## Zn2Ga2O5 (space group R3m), N on O's site
the study of a defect (r2SCAN, along one configuration coordinate) results
defect Huang-Rhys factor S: 15.8
width of the acceptor-related luminescence band at room temperature: 0.55 eV

## Mg15ZnO16 (space group F-43m)
r2SCAN0 results
calculated band gap: 6.10 eV